{"compound": "Y-Pd-Cu compound Y2PdCu", "space_group": "P2_1/m, #11", "method": "DFT-r2SCAN", "lightness (L*)": 78, "a* value": -2, "b* coordinate in CIELAB colour space": 12, "C* (CIELAB color)": 12}
{"compound": "Ca-Cu-Ga compound CaCu2Ga2", "space_group": "I4/mmm, #139", "method": "DFT-r2SCAN", "lightness (L*)": 86, "a* value": -4, "b* coordinate in CIELAB colour space": 8, "C* (CIELAB color)": 9}
{"compound": "V-Mn-Ru-Ga compound VMnRuGa", "space_group": "F-43m, #216", "method": "DFT-r2SCAN", "lightness (L*)": 80, "a* value": 2, "b* coordinate in CIELAB colour space": 2, "C* (CIELAB color)": 3}
{"compound": "LaPtCuSn2", "space_group": "I-4m2", "method": "DFT-r2SCAN", "lightness (L*)": 74, "a* value": 2, "b* coordinate in CIELAB colour space": 5, "C* (CIELAB color)": 6}
{"compound": "Ni3InN", "space_group": "Pm-3m", "method": "DFT-r2SCAN", "lightness (L*)": 67, "a* value": -4, "b* coordinate in CIELAB colour space": -2, "C* (CIELAB color)": 4}
{"compound": "Y-Au-Ga compound YAuGa", "space_group": "P-6m2, #187", "method": "DFT-r2SCAN", "lightness (L*)": 78, "a* value": -3, "b* coordinate in CIELAB colour space": 11, "C* (CIELAB color)": 12}
{"compound": "cesium rubidium protactinium oxide Cs2RbPa2O7", "space_group": "I4/mmm, #139", "method": "DFT-r2SCAN", "lightness (L*)": 34, "a* value": 3, "b* coordinate in CIELAB colour space": 2, "C* (CIELAB color)": 4}
{"compound": "Mg2Ni2Zn", "space_group": "P4/mbm", "method": "DFT-r2SCAN", "lightness (L*)": 80, "a* value": -3, "b* coordinate in CIELAB colour space": 8, "C* (CIELAB color)": 8}